Simulation summary

SrCa2Zn2Ga2 (R-3m), neutral Zn-on-Ga antisite, 28-atom cell, from the pure elements
functional: PET-MAD-S 1.6 (machine-learned potential)
defect formation energy: 0.7 eV

PdHgRh₂O₆ (Cmmm, orthorhombic), F replacing O (2-fold site), sublattice concentration 1/18
functional: r²SCAN+D3(BJ)
density of states within about 0.4 eV of the Fermi level: 0.578 states/eV per atom

SrMg6Al2 (P4/mmm), neutral B interstitial, 72-atom cell, from the pure elements
functional: WC
remark: doubtful: it includes the strain energy of another functional's geometry
defect formation energy: 1.1 eV

NbCrP (10-10) surface (P-62m, hexagonal), film thickness 5.5 Å
functional: DFT-HSE06
theoretical band gap: 0.0 eV